Crystal	Symmetry	Method	Result
Nb3Re3AlSi2	P-62m	DFT (PBE)	calculated bandgap 0.00 eV
LaCeTaO6	P321	r2SCAN meta-GGA	ε_∞ (r2SCAN) 5.05